Relaxed structures from a DFT study of Ru substituting for Al at the coincidence interface of NiAl(110) with N-terminated wurtzite AlN(000-1)

They can include metastable forms and reference structures, such as a clean host or a free molecule. Learned potentials proposed many of the starting structures, and made any amorphous part.

A slab (Al97N44Ni54Ru, net moment 6.8 μB), relaxed in r2SCAN with the first 38 atoms held:
196
Lattice="0 8.0993 0 -11.4542 0 0 0 0 35.66" pbc="T T F"
N -9.78 0.406 13.835
N -4.585 1.871 13.835
N -7.696 2.583 13.781
N -10.831 3.317 13.76
N -2.509 4.079 13.802
N -5.62 4.825 13.829
N -8.712 5.543 13.826
N -0.382 6.274 13.809
N -3.549 7.023 13.772
N -6.683 7.758 13.758
N -1.451 1.138 13.863
Al -2.155 5.847 14.304
Al -3.206 0.655 14.429
Al -6.334 1.389 14.372
Al -9.443 2.183 14.405
Al -10.458 5.036 14.375
Al -5.301 6.611 14.374
Al -1.115 2.923 14.454
Al -4.247 3.633 14.496
Al -7.349 4.309 14.469
Al -8.4 7.311 14.474
Al -0.059 8.02 14.504
Ni -9.267 3.592 16.743
Ni -6.362 7.704 16.664
Ni -3.523 7.71 16.779
Al -7.821 1.606 16.923
Al -4.938 1.633 16.898
Al -2.098 1.623 16.938
Ni -6.432 3.643 16.889
Ni -0.684 3.629 16.87
Ni -3.584 3.658 16.941
Ni -9.199 7.661 16.92
Al -10.706 1.596 16.952
Al -10.674 5.668 17.004
Al -7.819 5.661 16.959
Al -4.978 5.652 16.973
Al -2.094 5.662 17.019
Ni -0.631 7.693 16.954
N -6.326 1.444 6.546
N -4.243 3.665 6.542
N -10.491 5.133 6.516
N -0.078 8.073 6.5
N -3.202 0.723 6.624
N -9.449 2.194 6.629
N -1.124 2.918 6.631
N -7.366 4.394 6.619
N -2.156 5.873 6.639
N -5.283 6.605 6.552
N -8.406 7.347 6.626
Al -9.849 0.407 6.948
Al -1.403 1.105 6.947
Al -4.621 1.936 6.921
Al -5.57 4.859 6.919
Al -0.35 6.331 6.904
Al -6.606 7.797 6.928
Al -7.655 2.588 6.962
Al -10.818 3.434 6.965
Al -2.547 4.087 6.974
Al -8.801 5.559 6.952
Al -3.588 7.039 6.977
N -9.772 0.4 8.892
N -1.465 1.147 8.892
N -4.56 1.859 8.895
N -7.714 2.622 8.901
N -10.828 3.327 8.91
N -2.481 4.087 8.912
N -5.63 4.804 8.892
N -8.729 5.556 8.896
N -0.418 6.29 8.902
N -3.518 7.028 8.92
N -6.675 7.759 8.904
Al -3.197 0.696 9.441
Al -6.317 1.422 9.38
Al -9.447 2.153 9.433
Al -1.121 2.892 9.439
Al -4.247 3.627 9.395
Al -7.361 4.376 9.434
Al -10.489 5.109 9.389
Al -2.142 5.844 9.442
Al -5.292 6.57 9.381
Al -8.406 7.315 9.431
Al -0.08 8.052 9.394
N -6.322 1.446 11.326
N -9.449 2.172 11.346
N -4.25 3.654 11.337
N -10.48 5.123 11.338
N -5.29 6.594 11.326
N -8.425 7.333 11.349
N -0.082 8.081 11.344
N -3.198 0.718 11.366
N -1.13 2.911 11.353
N -7.366 4.388 11.355
N -2.156 5.861 11.37
Al -6.671 7.783 11.837
Al -9.792 0.419 11.903
Al -1.453 1.159 11.92
Al -4.584 1.901 11.886
Al -7.701 2.623 11.862
Al -10.831 3.36 11.854
Al -2.51 4.093 11.883
Al -5.62 4.838 11.889
Al -8.735 5.574 11.894
Al -0.396 6.315 11.872
Al -3.549 7.052 11.851
Ni -9.237 1.585 18.947
Ni -6.384 1.629 18.946
Al -10.67 3.628 18.891
Al -7.835 3.628 18.892
Al -4.979 3.639 18.934
Al -2.102 3.641 18.926
Al -10.671 7.684 18.942
Al -7.787 7.686 18.89
Al -4.972 7.697 18.852
Al -2.122 7.694 18.912
Ni -3.549 1.632 18.975
Ni -0.678 1.608 18.974
Ni -6.398 5.646 19.003
Ni -9.221 5.662 18.997
Ni -3.56 5.67 18.973
Ni -0.656 5.664 18.977
Ni -9.244 3.632 20.918
Ni -0.665 3.636 20.928
Ni -6.38 7.687 20.914
Ni -3.544 7.69 20.932
Al -10.682 1.611 20.951
Al -7.812 1.609 20.959
Al -4.964 1.611 20.97
Al -2.11 1.611 20.979
Ni -6.393 3.638 20.986
Ni -3.537 3.64 20.977
Al -10.682 5.659 20.976
Al -7.816 5.661 20.997
Al -4.96 5.666 20.992
Al -2.106 5.665 20.987
Ni -9.237 7.686 20.975
Ni -0.677 7.688 20.968
Ni -9.254 1.594 22.957
Ni -6.381 1.627 22.979
Ni -3.553 1.624 23.005
Ni -0.653 1.596 22.966
Al -10.679 3.634 22.957
Al -7.84 3.633 22.985
Al -4.971 3.635 23.017
Al -2.072 3.639 22.984
Ni -6.381 5.636 23.017
Ni -3.543 5.643 23.024
Ni -9.266 5.671 23.009
Ni -0.649 5.672 22.998
Al -10.679 7.683 22.99
Al -7.81 7.684 22.978
Al -4.962 7.684 22.986
Al -2.122 7.681 23.007
Al -2.088 1.606 24.946
Al -10.672 1.629 24.991
Al -7.82 1.612 24.97
Ni -9.265 3.629 24.989
Ni -6.435 3.647 25.035
Ni -3.521 3.643 24.982
Ni -0.601 3.63 25.007
Al -7.836 5.661 24.997
Al -2.072 5.673 24.991
Ni -9.246 7.685 25.044
Ni -6.423 7.685 24.967
Ni -0.611 7.685 25.013
Al -4.989 1.58 25.085
Al -10.67 5.634 25.055
Al -4.98 5.708 25.099
Ni -3.593 7.691 25.079
Ni -9.263 1.567 26.912
Ni -0.671 1.622 26.913
Ni -3.401 1.638 26.963
Ni -6.495 1.734 27.013
Al -4.913 3.663 26.96
Al -2.038 3.657 26.959
Ni -6.538 5.592 27.023
Ni -9.205 5.732 27.013
Ni -3.407 5.671 27.007
Ni -0.636 5.689 27.018
Al -2.076 7.701 26.978
Al -7.997 3.577 27.129
Ni -10.6 3.655 27.099
Al -10.619 7.696 27.12
Al -7.732 7.733 27.108
Ru -5.102 7.708 27.227
Al -10.738 1.835 28.818
Al -4.922 1.586 28.888
Ni -6.197 3.715 28.866
Ni -3.484 3.67 28.895
Ni -0.804 3.687 28.903
Al -4.941 5.759 28.938
Ni -3.364 7.721 28.932
Ni -0.713 7.736 28.907
Al -10.655 5.522 28.969
Al -7.907 5.401 29.069
Al -2.075 1.65 29.162
Al -2.065 5.706 29.187

A slab (Al97N44Ni54Ru, net moment 6.8 μB), relaxed in r2SCAN with the first 38 atoms held:
196
Lattice="0 8.0993 0 -11.4542 0 0 0 0 35.66" pbc="T T F"
N -9.78 0.406 13.835
N -4.585 1.871 13.835
N -7.696 2.583 13.781
N -10.831 3.317 13.76
N -2.509 4.079 13.802
N -5.62 4.825 13.829
N -8.712 5.543 13.826
N -0.382 6.274 13.809
N -3.549 7.023 13.772
N -6.683 7.758 13.758
N -1.451 1.138 13.863
Al -2.155 5.847 14.304
Al -3.206 0.655 14.429
Al -6.334 1.389 14.372
Al -9.443 2.183 14.405
Al -10.458 5.036 14.375
Al -5.301 6.611 14.374
Al -1.115 2.923 14.454
Al -4.247 3.633 14.496
Al -7.349 4.309 14.469
Al -8.4 7.311 14.474
Al -0.059 8.02 14.504
Ni -9.267 3.592 16.743
Ni -6.362 7.704 16.664
Ni -3.523 7.71 16.779
Al -7.821 1.606 16.923
Al -4.938 1.633 16.898
Al -2.098 1.623 16.938
Ni -6.432 3.643 16.889
Ni -0.684 3.629 16.87
Ni -3.584 3.658 16.941
Ni -9.199 7.661 16.92
Al -10.706 1.596 16.952
Al -10.674 5.668 17.004
Al -7.819 5.661 16.959
Al -4.978 5.652 16.973
Al -2.094 5.662 17.019
Ni -0.631 7.693 16.954
N -6.326 1.444 6.547
N -4.243 3.665 6.542
N -10.491 5.133 6.516
N -0.078 8.073 6.501
N -3.202 0.723 6.624
N -9.449 2.194 6.63
N -1.124 2.918 6.631
N -7.367 4.393 6.619
N -2.156 5.873 6.639
N -5.282 6.605 6.552
N -8.405 7.347 6.626
Al -9.849 0.406 6.948
Al -1.403 1.104 6.947
Al -4.621 1.936 6.922
Al -5.57 4.859 6.919
Al -0.35 6.331 6.905
Al -6.605 7.796 6.928
Al -7.655 2.588 6.962
Al -10.819 3.433 6.966
Al -2.546 4.088 6.974
Al -8.8 5.559 6.953
Al -3.588 7.039 6.976
N -9.772 0.399 8.892
N -1.465 1.147 8.892
N -4.56 1.859 8.895
N -7.714 2.622 8.902
N -10.828 3.327 8.91
N -2.482 4.087 8.912
N -5.63 4.804 8.892
N -8.729 5.556 8.896
N -0.418 6.289 8.902
N -3.518 7.028 8.92
N -6.675 7.758 8.904
Al -3.197 0.696 9.441
Al -6.317 1.422 9.38
Al -9.447 2.152 9.433
Al -1.121 2.892 9.439
Al -4.247 3.627 9.395
Al -7.361 4.376 9.434
Al -10.489 5.109 9.389
Al -2.142 5.844 9.442
Al -5.292 6.57 9.38
Al -8.406 7.314 9.431
Al -0.08 8.052 9.394
N -6.322 1.446 11.326
N -9.449 2.172 11.346
N -4.25 3.654 11.337
N -10.48 5.123 11.338
N -5.29 6.594 11.326
N -8.425 7.332 11.349
N -0.082 8.081 11.344
N -3.198 0.718 11.365
N -1.13 2.911 11.353
N -7.366 4.388 11.355
N -2.156 5.861 11.37
Al -6.671 7.782 11.837
Al -9.792 0.419 11.903
Al -1.453 1.158 11.92
Al -4.584 1.901 11.886
Al -7.701 2.623 11.862
Al -10.831 3.359 11.855
Al -2.51 4.093 11.883
Al -5.62 4.838 11.889
Al -8.735 5.573 11.894
Al -0.396 6.315 11.871
Al -3.549 7.051 11.851
Ni -9.246 1.587 18.945
Ni -6.392 1.629 18.948
Al -10.672 3.629 18.893
Al -7.846 3.628 18.89
Al -4.98 3.64 18.929
Al -2.092 3.641 18.925
Al -10.672 7.684 18.941
Al -7.793 7.686 18.893
Al -4.974 7.698 18.857
Al -2.118 7.695 18.913
Ni -3.541 1.632 18.977
Ni -0.669 1.61 18.971
Ni -6.408 5.65 19.004
Ni -9.23 5.66 18.998
Ni -3.554 5.671 18.974
Ni -0.649 5.665 18.976
Ni -9.261 3.633 20.94
Ni -0.654 3.638 20.939
Ni -6.395 7.689 20.933
Ni -3.533 7.692 20.941
Al -10.687 1.612 20.968
Al -7.834 1.609 20.957
Al -4.967 1.613 20.952
Al -2.088 1.613 20.978
Ni -6.413 3.638 20.957
Ni -3.523 3.643 20.958
Al -10.684 5.661 20.997
Al -7.838 5.663 21
Al -4.964 5.668 20.972
Al -2.085 5.668 20.987
Ni -9.251 7.686 20.972
Ni -0.665 7.688 20.966
Ni -6.396 1.62 22.947
Ni -9.272 1.608 22.983
Ni -3.539 1.616 22.959
Ni -0.639 1.612 23.013
Al -10.682 3.637 23.01
Al -7.847 3.636 22.978
Al -4.97 3.638 22.955
Al -2.075 3.643 22.98
Ni -6.395 5.648 22.982
Ni -3.534 5.66 22.977
Ni -0.633 5.665 23.047
Al -10.685 7.687 23.009
Al -7.813 7.687 22.988
Al -4.972 7.688 22.978
Al -2.092 7.686 23.005
Ni -9.28 5.662 23.052
Al -2.133 1.609 24.945
Ni -3.565 3.642 24.947
Al -7.802 1.618 24.963
Al -4.988 1.615 24.982
Ni -9.228 3.645 25.022
Ni -6.404 3.644 24.978
Ni -0.655 3.646 25.027
Al -7.801 5.666 25.003
Al -4.98 5.676 24.991
Al -2.128 5.68 24.983
Ni -9.216 7.687 24.983
Ni -3.589 7.696 25.025
Al -10.681 1.62 25.106
Ni -6.396 7.696 25.056
Ni -0.607 7.691 25.06
Al -10.673 5.663 25.195
Ni -9.161 1.638 26.911
Ni -0.846 1.683 26.936
Ni -3.56 1.599 26.963
Ni -6.395 1.654 27
Al -4.955 3.654 26.956
Al -2.182 3.656 26.956
Ni -0.85 5.627 27.015
Ni -9.058 5.673 27.041
Ni -6.397 5.674 27.021
Ni -3.596 5.711 26.999
Al -2.091 7.701 26.978
Al -7.864 3.578 27.114
Ni -10.611 3.663 27.098
Al -7.881 7.746 27.119
Al -5.048 7.711 27.137
Ru -10.593 7.701 27.207
Al -10.77 1.674 28.716
Ni -0.825 3.657 28.83
Al -10.705 5.633 28.803
Ni -6.171 3.697 28.903
Ni -3.532 3.656 28.93
Ni -3.476 7.712 28.929
Ni -0.837 7.697 28.936
Al -4.939 1.62 29.032
Al -7.841 5.382 29.065
Al -4.929 5.715 29.109
Al -2.147 1.641 29.165
Al -2.147 5.671 29.19

A slab (Al97N44Ni54Ru, net moment 8.5 μB), relaxed in r2SCAN with the first 38 atoms held:
196
Lattice="0 8.0993 0 -11.4542 0 0 0 0 35.66" pbc="T T F"
N -9.78 0.406 13.835
N -4.585 1.871 13.835
N -7.696 2.583 13.781
N -10.831 3.317 13.76
N -2.509 4.079 13.802
N -5.62 4.825 13.829
N -8.712 5.543 13.826
N -0.382 6.274 13.809
N -3.549 7.023 13.772
N -6.683 7.758 13.758
N -1.451 1.138 13.863
Al -2.155 5.847 14.304
Al -3.206 0.655 14.429
Al -6.334 1.389 14.372
Al -9.443 2.183 14.405
Al -10.458 5.036 14.375
Al -5.301 6.611 14.374
Al -1.115 2.923 14.454
Al -4.247 3.633 14.496
Al -7.349 4.309 14.469
Al -8.4 7.311 14.474
Al -0.059 8.02 14.504
Ni -9.267 3.592 16.743
Ni -6.362 7.704 16.664
Ni -3.523 7.71 16.779
Al -7.821 1.606 16.923
Al -4.938 1.633 16.898
Al -2.098 1.623 16.938
Ni -6.432 3.643 16.889
Ni -0.684 3.629 16.87
Ni -3.584 3.658 16.941
Ni -9.199 7.661 16.92
Al -10.706 1.596 16.952
Al -10.674 5.668 17.004
Al -7.819 5.661 16.959
Al -4.978 5.652 16.973
Al -2.094 5.662 17.019
Ni -0.631 7.693 16.954
N -6.326 1.444 6.546
N -4.243 3.665 6.542
N -10.491 5.133 6.516
N -0.078 8.073 6.501
N -3.202 0.723 6.624
N -9.449 2.194 6.63
N -1.124 2.918 6.631
N -7.366 4.394 6.619
N -2.156 5.873 6.64
N -5.283 6.605 6.552
N -8.406 7.347 6.626
Al -9.849 0.406 6.948
Al -1.402 1.105 6.947
Al -4.621 1.936 6.921
Al -5.57 4.859 6.919
Al -0.35 6.331 6.904
Al -6.606 7.797 6.928
Al -7.655 2.588 6.962
Al -10.818 3.434 6.965
Al -2.546 4.087 6.974
Al -8.801 5.559 6.952
Al -3.589 7.039 6.977
N -9.772 0.4 8.893
N -1.465 1.147 8.892
N -4.56 1.859 8.895
N -7.714 2.622 8.901
N -10.828 3.327 8.91
N -2.482 4.087 8.912
N -5.63 4.804 8.892
N -8.729 5.556 8.896
N -0.418 6.29 8.902
N -3.518 7.028 8.921
N -6.675 7.759 8.903
Al -3.197 0.696 9.441
Al -6.317 1.422 9.38
Al -9.447 2.153 9.433
Al -1.121 2.892 9.439
Al -4.247 3.627 9.395
Al -7.361 4.376 9.434
Al -10.489 5.109 9.389
Al -2.142 5.844 9.442
Al -5.292 6.57 9.38
Al -8.406 7.314 9.431
Al -0.08 8.052 9.394
N -6.322 1.446 11.326
N -9.449 2.172 11.346
N -4.25 3.654 11.337
N -10.48 5.123 11.338
N -5.29 6.594 11.326
N -8.425 7.332 11.349
N -0.082 8.081 11.344
N -3.198 0.718 11.366
N -1.13 2.911 11.353
N -7.366 4.388 11.355
N -2.156 5.861 11.37
Al -6.671 7.782 11.837
Al -9.792 0.419 11.903
Al -1.453 1.158 11.92
Al -4.584 1.901 11.886
Al -7.701 2.623 11.862
Al -10.831 3.36 11.855
Al -2.51 4.093 11.882
Al -5.62 4.838 11.889
Al -8.735 5.574 11.894
Al -0.396 6.315 11.871
Al -3.549 7.052 11.851
Al -10.671 3.627 18.892
Al -7.84 3.626 18.89
Al -4.979 3.639 18.932
Al -2.098 3.64 18.927
Al -10.67 7.684 18.94
Al -7.79 7.686 18.893
Al -4.976 7.698 18.854
Al -2.12 7.695 18.913
Ni -9.24 1.584 18.951
Ni -6.389 1.629 18.954
Ni -3.549 1.632 18.98
Ni -0.671 1.608 18.977
Ni -6.402 5.647 18.997
Ni -9.224 5.659 18.99
Ni -3.558 5.672 18.972
Ni -0.653 5.665 18.974
Ni -9.25 3.634 20.926
Ni -0.655 3.636 20.936
Ni -6.389 7.687 20.927
Ni -3.546 7.694 20.933
Al -10.677 1.612 20.968
Al -7.824 1.609 20.97
Al -4.972 1.613 20.971
Al -2.098 1.614 20.977
Ni -6.405 3.636 20.969
Ni -3.535 3.639 20.972
Al -10.685 5.661 20.977
Al -7.826 5.663 20.988
Al -4.96 5.666 20.979
Al -2.097 5.666 20.977
Ni -9.241 7.686 20.972
Ni -0.665 7.691 20.963
Ni -9.256 1.605 22.997
Ni -6.399 1.625 22.985
Ni -3.545 1.615 22.979
Ni -0.642 1.604 22.989
Al -10.675 3.639 22.986
Al -7.845 3.635 22.988
Al -4.975 3.637 22.996
Al -2.073 3.639 22.982
Ni -6.392 5.647 22.975
Ni -9.266 5.676 22.994
Ni -3.528 5.655 22.995
Ni -0.654 5.675 23.006
Al -10.674 7.688 23.003
Al -7.812 7.692 23
Al -4.98 7.687 22.991
Al -2.105 7.686 22.985
Al -2.111 1.606 24.95
Al -10.664 1.644 25.04
Al -7.822 1.612 25.007
Al -4.992 1.618 25.017
Ni -9.227 3.646 25.046
Ni -6.447 3.64 25.041
Ni -3.523 3.638 24.983
Ni -0.638 3.63 25.026
Al -10.698 5.632 25.038
Al -7.81 5.673 24.964
Al -4.97 5.669 24.995
Al -2.091 5.674 25.009
Ni -3.568 7.692 25.018
Ni -0.626 7.693 25.021
Ni -9.237 7.688 25.066
Ni -6.422 7.701 25.084
Ni -0.732 1.607 26.923
Ni -9.205 5.679 26.885
Ni -9.233 1.547 26.969
Ni -3.501 1.606 26.966
Ni -6.457 1.671 27.04
Al -4.931 3.642 26.959
Al -2.096 3.662 26.971
Ni -6.408 5.622 26.954
Ni -3.557 5.707 27.011
Al -2.091 7.681 26.976
Ni -10.631 3.609 27.093
Ni -0.655 5.673 27.062
Al -10.626 7.666 27.127
Al -5.029 7.719 27.096
Al -8.019 3.608 27.285
Al -7.814 7.674 27.269
Al -10.785 1.816 28.819
Ni -6.202 3.732 28.866
Ni -3.515 3.698 28.912
Ni -0.836 3.698 28.897
Al -10.485 5.369 28.916
Ni -3.479 7.735 28.899
Ni -0.757 7.753 28.892
Al -4.931 1.655 29.012
Ru -7.862 5.633 29.004
Al -2.123 5.724 29.142
Al -5.016 5.78 29.085
Al -2.129 1.656 29.159
